First-principles data

PET-OMat-S (machine-learned potential) gives cubic perovskite CsCdBr₃ (Pm-3m, no. 221) a VRH shear modulus G of 11.49 GPa, a Young's modulus (Voigt–Reuss–Hill average) of 29.93 GPa, a C11 of 44.40 GPa, a C12 of 15.60 GPa, a C44 of 9.88 GPa and a Voigt-Reuss-Hill Poisson ratio ν_VRH of 0.302. In the lab, CsCdBr3 (hexagonal, P63/mmc) shows a shear modulus of 4.5 GPa (G44 = G55 component).
MACE-MPA-0 (machine-learned potential) predicts that Co₆Ni₂SiGe₃ (Pm, no. 6) has a polycrystalline transverse sound velocity of 2.992 km s⁻¹ and a Debye temperature from elastic constants of 443.7 K.
PBEsol gives Hf₅MnAs₄ (C2/m, no. 12) a ΔHf of -0.86 eV per atom.
r2SCAN gives a neutral F monovacancy (VF) in rhombohedral LaOF (24-atom cell, from the pure elements) a defect formation enthalpy ΔHf of 6.67 eV.
MACE-MPA-0 (machine-learned potential) gives Pb₆SeSTe₄ (Cmmm, no. 65) a Debye temperature from elastic constants of 164.2 K.
LDA gives pyrite-type PtSb2 (Pa-3) a density of states within about 0.4 eV of the Fermi energy of 0.181 states/eV per atom.
Stillinger-Weber (force field) gives Hg₂Zn₃S₅ (R3m, no. 160) (remark: without LO-TO splitting) a highest phonon wavenumber at q = 0 (without LO–TO splitting) of 455 cm-1.
PBE+D3(BJ) predicts that an As atom occupying a Se lattice site (AsSe) in W₂S₃Se (P3m1, no. 156) (1 in 4) has a substitution energy of 1.59 eV.
PBEsol predicts that a Sb atom occupying a Mo lattice site (SbMo) in WMoS₄ (P-6m2, no. 187) (under +2% of biaxial strain in the (0001) plane, 1 in 4) (remark: doubtful: the moment doesn't fit the electron count, so bands are partly filled on this k-mesh) has a cell spin magnetic moment of 0.850 μ_B and a highest spin magnetic moment among all atomic sites of 0.221 μ_B.
PBEsol predicts that B1 YN(001) (7.4 Å film) has an EA of 2.98 eV.
PBE predicts that a (111)-cut slab of AlCu₃ (about 8 Å thick, with Fe for the outermost Al) has a WF of 4.79 eV.
PBEsol predicts that K₃NaTeSO₈ (P3m1, no. 156) has a maximum zone-centre phonon frequency ω_max of the modelled cell of 1104 cm-1.
SevenNet-0 (machine-learned potential) gives Cd2HfSnO6 (Cm) a ΔHf of -1.94 eV per atom.
MEAM (force field) gives Fe₂CoNi(100) (I4/mmm, no. 139) (3.6 Å film) a surface energy of 2.10 J m-2.
PBEsol gives the (010) surface of TiVSi4 (Amm2) (3.5 Å film) a nearest-neighbor distance averaged over all atoms of 2.442 Å, a geometric slab thickness excluding atomic radii of 2.724 Å and a minimum atomic pair distance r_min of 2.376 Å.
r2SCAN predicts that a 2D slab of Hf₂S₂SeTe (Pm, no. 6) (1 layer) (remark: doubtful: it includes the strain energy of another functional's geometry) has a ΔHf of -1.53 eV per atom.